monazite-type BiPO₄ [P2₁/c] was studied in PBEsol, where its total magnetic moment per atom equals 0.00 μB/atom.

Within r2SCAN, MgBaAs₂O₇ [P1̄] is found to have a total magnetic moment per atom of 0.00 μB/atom.

Within r2SCAN+rVV10, AgBiCdSe3 [P3m1] is found to have a total magnetic moment per atom of 0.00 μB/atom.

ScKTe₂ [R3̄m] was studied in PBEsol, where its total magnetic moment per atom equals 0.00 μB/atom.

Tl2PbO2 [R-3m] was studied in optB86b-vdW, where its total magnetic moment per atom equals 0.00 μB/atom.

BeHf [Cmcm] was studied in r2SCAN (remark: the magnetic order is undecided), where its total magnetic moment per atom equals 0.15 μB/atom.

Within r2SCAN, Ti₂Nd₂O₅Se₂ [C2/m] (remark: 4f moments left out) is found to have a total magnetic moment per atom of 0.00 μB/atom.

Within PBEsol, Sn₉P₈S [I4/mmm] is found to have a total magnetic moment per atom of 0.00 μB/atom.

CuPdLiSi [F4̄3m] was studied in r2SCAN, where its total magnetic moment per atom equals 0.00 μB/atom.

Within r2SCAN, KTaOF4 [Immm] is found to have a total magnetic moment per atom of 0.00 μB/atom.

Within r2SCAN, Lu₂C₃N₆ [R3̄c] is found to have a total magnetic moment per atom of 0.00 μB/atom.

CsRaSn4 [F-43m] was studied in r2SCAN, where its total magnetic moment per atom equals 0.00 μB/atom.

Within r2SCAN, ScZrPS [R3m] is found to have a total magnetic moment per atom of 0.00 μB/atom.

Ga₄ScN₅ [P3m1] was studied in r2SCAN+rVV10, where its total magnetic moment per atom equals 0.00 μB/atom.

Within r2SCAN, KLiBeH4 [P63] is found to have a total magnetic moment per atom of 0.00 μB/atom.

InYNa₂O₄ [C2/m] was studied in r2SCAN, where its total magnetic moment per atom equals 0.00 μB/atom.

Al₃CuAs₂Se₂ [P4̄m2] was studied in r2SCAN, where its total magnetic moment per atom equals 0.00 μB/atom.

Within r2SCAN+rVV10, Re2Cu8Al5 [I4/mmm] is found to have a total magnetic moment per atom of 0.00 μB/atom.

Within r2SCAN+rVV10, delafossite TaAgN₂ is found to have a total magnetic moment per atom of 0.00 μB/atom.

CoSr₂SbO₆ [P1̄] was studied in r2SCAN+U, where its total magnetic moment per atom equals 0.00 μB/atom.

Within r2SCAN+rVV10, LaSeBr [P2₁/c] is found to have a total magnetic moment per atom of 0.00 μB/atom.

Within r2SCAN+rVV10, CsIBr₂ [Pbam] is found to have a total magnetic moment per atom of 0.00 μB/atom.

Within r2SCAN+D4, β-ZrNBr is found to have a total magnetic moment per atom of 0.00 μB/atom.

Within PBE, LiYPd2 [Fm-3m] is found to have a total magnetic moment per atom of 0.00 μB/atom.

BaK₂ [P6₃/mmc] was studied in r2SCAN, where its total magnetic moment per atom equals 0.14 μB/atom.

Within r2SCAN+rVV10, AuNaK₂O₂ [Ibam] is found to have a total magnetic moment per atom of 0.00 μB/atom.

Within r2SCAN+rVV10, InSeBr [P3m1] is found to have a total magnetic moment per atom of 0.00 μB/atom.

SbTe [P3̄m1] was studied in rev-vdW-DF2, where its total magnetic moment per atom equals 0.00 μB/atom.

TlScLi₂ [Fm3̄m] was studied in r2SCAN, where its total magnetic moment per atom equals 0.00 μB/atom.

Within r2SCAN, AlK₃As₂O₆ [P3̄m1] is found to have a total magnetic moment per atom of 0.00 μB/atom.

Al₂PdRe [Fm3̄m] was studied in r2SCAN, where its total magnetic moment per atom equals 0.00 μB/atom.

V2Be3B [P63/mmc] was studied in r2SCAN, where its total magnetic moment per atom equals 0.00 μB/atom.